{"compound": "β-silicon carbide", "system": "substitutional iron on the silicon site, in its lowest form at each charge", "method": "hybrid DFT (HSE06)", "remark": "the spin is unsure; it may have changed its form; not checked against measurements", "Fermi level above EV at which the stable charge state changes between +1 and 0, for the lowest-energy defect orientation at -1% strain under uniaxial stress along [110] [eV]": 0.503}